Calculated properties

At the r²SCAN level, Sr2PtAlO6 [R-3m] shows a states at the Fermi level of 0.20 per eV per atom.
According to r²SCAN, Sc3NiCu2Al3 [P-62m] has a volume of 16 Å³ per atom.
According to r²SCAN+U, YFeF5 [C2/c] has an electron density of states mass of 25 m_e, an effective density of conduction states at 300 K of 3.1e+21 per cm³, a distance to the next conduction band of its spin of 0.11 eV, a hole density of states mass of 30 m_e, an effective density of valence states at 300 K of 4.1e+21 per cm³ and a distance to the next valence band of its spin of 1.81 eV.
At the r²SCAN+rVV10 level, CsRb3K2I6 [C2/m] shows an electron density of states mass of 0.34 m_e, an effective density of conduction states at 300 K of 5e+18 per cm³, a distance to the next conduction band of 0.57 eV, a hole mass of 2.7 m_e, a hole density of states mass of 4.5 m_e and an effective density of valence states at 300 K of 2.4e+20 per cm³.
At the r²SCAN shifted to the HSE06 gap level, KDy(CO3)2 [C2/c] shows a refractive index at long wavelengths of 1.64, an electronic permittivity of 2.68, a refractive index at 589 nm of 1.65, a birefringence at long wavelengths of 0.123, a birefringence at 589 nm of 0.128 and a Abbe number of 62.
According to HSE, CsKB2Br8 [P-3] has a calculated least direct gap of 6.06 eV, a calculated band gap with spin-orbit coupling of 5.92 eV and a calculated least direct gap with spin-orbit coupling of 5.92 eV.
According to r²SCAN, Ca2PtZn3Ga4 [P-4m2] has a states at Fermi level with spin-orbit coupling of 0.39 per eV per atom.
At the r²SCAN+rVV10 level, NaYGeCl6 [P-31c] shows a hole mass (in the ab plane) of 7.6 m_e.
According to r²SCAN, Cs8HfMo6O24 [C2/m] has an electrons per atom (filled shells, Cs 5p) of 5.9, a band centre from the valence band top (filled shells, Cs 5p) of -5.81 eV, an electrons per atom (filled shells, Hf 5d) of 1.6, a band centre from the valence band top (filled shells, Hf 5d) of -3.06 eV, an electrons per atom (filled shells, Mo 4d) of 3.5 and a band centre from the valence band top (filled shells, Mo 4d) of -3.16 eV.
At the r²SCAN level, NdFe4Al8 [I4/mmm] shows a reflectance (450 nm) of 48 %, a reflectance (550 nm) of 48 %, a reflectance (633 nm) of 53 % and a reflectance (650 nm) of 53 %.
According to r²SCAN+rVV10 shifted to the HSE06 gap, NaCdPuCl6 [P-31c] has a refractive index at long wavelengths of 1.70, an electronic permittivity of 2.88, a refractive index at 589 nm of 1.72, a birefringence at long wavelengths of 0.033, a birefringence at 589 nm of 0.035 and a Abbe number of 51.
According to r²SCAN, SrVSbO6 [P-31c] has an energy above hull of 82 meV/atom, a cohesive energy of 5.26 eV/atom, a density of 4.80 g/cm³ and a formation energy with spin-orbit coupling of -2.365 eV/atom.